Calculated properties

Calculations on a Zn atom (bonded to 4 O; 3.02 Å from the defect) at an O vacancy holding two H (charge 0; as two H on metals; the missing O was bonded to 2 In and 1 Ga; nearest metals Ga at 1.7 Å, In at 2.0 Å, In at 2.4 Å, Ga at 3.3 Å and Zn at 3.8 Å) in low-density a-InGaZnO4 model with ρ = 4.75 g·cm⁻³ with r²SCAN (remark: such values missed their lab check; a learned potential made the glass) yield a ⁶⁷Zn quadrupole coupling C_Q (eQV_zz/h) of 30.9 MHz and a quadrupole asymmetry parameter η of 0.30.
Calculations on a Zn atom (bonded to 4 O; 2.60 Å from the defect) at an O vacancy (charge 0; the missing O was bonded to 1 In and 2 Zn; nearest metals In at 1.7 Å, Zn at 1.7 Å, Zn at 2.6 Å, In at 3.5 Å and In at 3.6 Å) in amorphous In-Zn oxide (In:Zn = 5:1) with LAK on r2SCAN geometries (remark: such values missed their lab check; a learned potential made the glass) yield a ⁶⁷Zn quadrupole coupling C_Q (eQV_zz/h) of -26.5 MHz.